Computed values

r²SCAN predicts that Zr5W3Re4Si6 (No. 38) has a shear modulus of 137 GPa and a modulus of elasticity of 342 GPa. r²SCAN predicts that Na2Ta3B8 (No. 166) has a shear modulus of 61 GPa and a modulus of elasticity of 158 GPa. r²SCAN predicts that A15 Mo3Ge (No. 223) has a shear modulus of 127 GPa and a modulus of elasticity of 327 GPa. r²SCAN gives nickel monoboride (No. 141) a shear modulus of 114 GPa and a modulus of elasticity of 301 GPa.